tetragonal CrRh4CuGa2 (space group P4/mmm, tetragonal), under 7.5 GPa pressure by DFT-HSE06 => volume 12.9 Å³ per atom
orthorhombic HfNbC (space group Fmmm, orthorhombic) by DFT-r2SCAN => phonon-limited resistivity at 300 K 26.9 μΩ cm
CsGeSbI6 (space group P312) by PET-OMAD-S (machine-learned potential) => lowest optical phonon at the zone centre (negative if imaginary) 19.49 cm⁻¹
tetragonal Hf2Sn (space group I4/mmm, tetragonal) by DFT-r2SCAN => density 12.20 g/cm³, mean distance to the nearest neighbour 3.035 Å, lattice constant a 3.658 Å, lattice constant c 9.678 Å, mean distance from the Hf site to its 14 nearest neighbours 3.250 Å